Simulation summary

Calculations on one C atom on a free-standing trigonal prismatic (1H) WS2 monolayer with one top-plane S atom removed with RPBE-D3(0) on r2SCAN+rVV10 geometries (remark: r2SCAN+rVV10 missed the one such barrier measured; bonds of the sheet break open; partly strain, at r2SCAN+rVV10's lattice constant) yield an energy relative to an adatom on the pristine sheet, at the transition state for passing through of 0.05 eV. Calculations on Br/V_C-graphene (one Br atom, single vacancy, free-standing sheet) with rev-vdW-DF2 on r2SCAN+rVV10 geometries (remark: barely checked against measurements) yield an energy of the deepest site relative to adsorption on the pristine sheet of -1.82 eV. With r2SCAN+rVV10, we obtain for isolated Nb atom on defective free-standing ML 1T-HfSe2 (one V_Se, upper Se sublayer) (remark: this method missed its lab check; may not be converged) a transition-state energy for passing through the sheet, relative to an adatom on the pristine sheet of 1.71 eV.